Calculated properties

[r2SCAN+rVV10] bare RuAl(110) surface, Sn atom (bonded to 4 N, and to 2 Al and 2 Ru of the surface) of intact adsorbed Sn(NMe2)4, areal coverage of 1.00 per square nanometer (remark: partly dissociated, with a bond stretched by over 18%; at best metastable, as a reacted form is lower): length of the shortest tin–nitrogen bond = 2.06 Å, longest Sn–N bond length = 2.43 Å, adsorbate–surface Sn–Al bond length = 2.89 Å, minimum Sn–Ru bond distance to the substrate = 2.92 Å, d_max(Sn–Ru) to the surface = 2.93 Å, height along the surface normal, measured from the adsorbate-free slab's topmost heavy atom = 2.3 Å
[B3LYP-D4/C-PCM] second intermediate in the aqueous cleavage of the Si-Si bond of Si(OH)2F-SiH3 (a cluster model of silicon) by HF2⁻, 3 further explicit waters, etchant at 1 mol/L, associative path; at this point: with the bond broken and a new group on the center: Si–Si distance to the leaving group = 4.107 Å
[PBEsol] NiSi (nickel monosilicide) (Pnma, orthorhombic), randomly placed interstitial N atoms, 3.1 defects per 100 lattice sites (remark: a cell changed shape, which a film might not allow): density = 6.04 g/cm^3, volumetric strain with respect to the ideal crystal with an equal number of sites (error bar of at least 0.5 percentage points) = 1.9 %
[rev-vdW-DF2] SiICH2CHCH2 adsorbed on Si-terminated CoSi2(111): net Bader charge of the adsorbate = -0.83 e, adsorbate-induced work function change, one adsorbate per 1.12 nm² = -0.47 eV, upper end of the adsorbate's harmonic vibrational spectrum = 2984 cm^-1
[r2SCAN] amorphous Ga-Zn oxide (Ga:Zn = 1:1), O atom (neighbours Ga at 1.92 Å (which has 3 O), Ga at 1.97 Å (5 O), Zn at 2.01 Å (4 O), Zn at 2.08 Å (5 O); 3.18 Å from the defect) at an O vacancy (charge +1; the missing O was bonded to 1 Ga and 3 Zn; nearest metals Ga at 1.9 Å, Zn at 2.5 Å, Zn at 2.6 Å, Zn at 2.7 Å and Ga at 3.6 Å) (remark: a learned potential made the glass; this form is never the stable one in HSE06): s-projected atomic spin population (PAW sphere) = 0.007 electrons, l = 1 projected spin population in the atom's PAW augmentation sphere = 0.051 electrons
[LAK on r2SCAN geometries] non-crystalline InGaZnO₄ formed by cooling at 270 kelvin per picosecond, O atom (bonded to 2 Ga and 2 Zn; 3.51 Å from the defect) at an O vacancy (charge +2; the missing O was bonded to 2 Ga and 1 Zn; nearest metals Ga at 2.1 Å, Ga at 2.7 Å, Zn at 2.7 Å, Ga at 3.4 Å and Zn at 3.9 Å) (remark: such values missed their lab check; a learned potential made the glass): C_Q(¹⁷O) = 1.57 MHz
[r2SCAN+rVV10] AlN in the amorphous state, one H2O molecule, static geometry at the minimum-energy site of one simulation cell, centre 2.11 Å from the closest atom of the guest-free glass, closest contact H···N = 1.39 Å (remark: a learned potential made the glass; for the intact gas, which may also react with the glass): harmonic wavenumber ν̃ of the 7th highest guest mode in a rigid glass matrix = 580 cm^-1, harmonic wavenumber ν̃ of the 8th highest guest mode in a rigid glass matrix = 340 cm^-1, harmonic wavenumber ν̃ of the 9th highest guest mode in a rigid glass matrix = 280 cm^-1
[RPBE//rev-vdW-DF2] the reaction CH3OH* → CH2OH* + H* on Ir(111) precovered with 13.6 F per nm², 1.03 nm² cell (remark: any barrier to entering the layer is left out): ETS relative to the gas-phase reactant = 0.05 eV
[r2SCAN + T-matrix and Boltzmann transport] β-trisilicon tetranitride, Cr atom occupying a Si lattice site (Cr_{Si}), neutral defect with 2 unpaired electrons, concentration 1 × 10²⁰ cm⁻³, directionally averaged (remark: this method missed its lab check; leaves out scattering by the defect's spin or reorientation; this method makes the pure crystal's conductivity far too high): lattice thermal conductivity at room temperature with defect scattering from the mass difference only = 159 W/(m·K), lattice thermal conductivity at room temperature with defect scattering from force-constant changes only = 131 W/(m·K)
[optB88-vdW//rev-vdW-DF2] CH₂CHCHC(a) → CHCHCHC(a) + H(a) on the W(110) facet (remark: the same calculation in rev-vdW-DF2 missed its lab check): activation energy from the adsorbed reactant = 0.28 eV
[r2SCAN+rVV10] single Mo adatom on one pseudomorphic layer of Cu grown on Rh(111) (remark: this method missed its lab check on metal adatoms; the adatom is metastable, as it's lower once it enters or rearranges the surface; it's partly embedded in the top layer; the slab's magnetism may be an artefact; the added element's arrangement is assumed): Eb of the adatom relative to the free atom (negative = bound) = -3.295 eV
[r2SCAN] polar orthorhombic (Pca21) HfO2 with Y on 6.25% of the cation sites and compensating vacancies on 1.56% of the O sites, stress-free, one quasi-random Hf30Y2O63 cell, uniform polarization reversal with the polar and spacer layers swapping roles (remark: not checked against measurements): ΔE between final and initial polarization states, E_final − E_initial, with dopants kept on their original sites = 16.1 meV per formula unit, ½ΔP on switching, c-axis component = 47.0 μC/cm2
[r2SCAN+rVV10] amorphous MoO₃ with 4.1 OH/nm² (model of the native oxide on Mo), reaction O-H* + Ru(EtCp)(NC4H4) → O-Ru(NC4H4)* + EtCpH (Ru(EtCp)(NC4H4) = (ethylcyclopentadienyl)(pyrrolyl)ruthenium), 1.46 nm² of surface per supercell (remark: this method missed its lab check on barriers; one patch of a glass that a learned potential made): activation energy from the adsorbed state = 1.46 eV, ETS relative to the separated reactants = 0.03 eV
[r2SCAN+rVV10] (0001)-oriented wurtzite-type Al₀.₆₇Sc₀.₃₃N between Hf(0001) electrodes at zero bias, 8 cation planes thick, ordered alloy with zigzag chains of the rarer cation, hcp Hf strained to fit the film, single domain, planes counted from the interface that the polarization points away from (remark: not checked against measurements; an interface reacted): mean Bader charge per cation in cation plane 1 = 1.48 e, mean Bader charge per cation in cation plane 2 = 2.20 e, mean Bader charge per cation in cation plane 3 = 2.23 e, mean Bader charge per cation in cation plane 4 = 2.23 e, mean Bader charge per cation in cation plane 5 = 2.22 e, mean Bader charge per cation in cation plane 6 = 2.22 e
[DD-PBE0] interstitial O in amorphous In-Ga oxide (In:Ga = 2:1), at a site where it rests at charge 0 as a peroxide ion, with O bonded to Ga at 1.98 Å, In at 2.26 Å, and O bonded to In at 2.22 Å, In at 2.24 Å (remark: a learned potential made the glass; not checked against measurements, and a related check on crystals missed; a single hole may be bound too weakly; one site in one model): effective correlation energy U = -0.85 eV
[rev-vdW-DF2//r2SCAN+rVV10] amorphous SiO₂ with 4.1 OH/nm², (cyclopentadienyl)tris(dimethylamido)hafnium adsorbed on a full inhibitor layer of 1,2,4-triazole (bound by triazole + OH* → C2H2N3* + H2O; 3.4 per nm²), 1.45 nm² of surface per supercell (remark: not checked against measurements; one patch of a glass that a learned potential made; the slab has a lower form): molecular adsorption energy (negative if bound) = -0.78 eV